First-principles data

formula, space group, system, theory, remark, result
Sc-doped polar orthorhombic ZrO2 (Pca2₁) with Sc on 6.25% of cation sites and charge-compensating vacancies on 1.56% of O sites, -, "εxx = εyy = +3% referred to the polar phase's (111) plane, this phase's own lowest-energy orientation, one SQS realization, Zr30Sc2O63", r2SCAN, not checked against measurements; the best-oriented polar phase is strongly distorted, shortest edge of the pseudocubic cell 5.134 Å; middle edge of the pseudocubic cell 5.150 Å; longest edge of the pseudocubic cell 5.340 Å
diamond-cubic Ge, Fd-3m, "Li on Ge's site, charge -3, Li relaxed off the site, like an interstitial beside a vacancy", r2SCAN, "rough, as its electronic state depends on the k-points; rough, as an atom is too loosely held to be harmonic; sensitive to a small gap between the defect's levels", stretching force constant between Li and Ge (the 11th nearest Ge among the neighbors of Li and of its starting site) 0.1 eV/Å²; stretching force constant between Li and Ge (the 12th to 13th nearest Ge among the neighbors of Li and of its starting site) 0.0 eV/Å²